Simulation summary

r2SCAN run on KLaMg3TiSb2TeO15 (space group P-3) finished: net spin moment = 0.00 μB per atom
HSE06 run on KBe6I13 (potassium beryllium iodide) (space group R-3) finished: calculated smallest valence-to-conduction band separation at the same k-point = 3.69 eV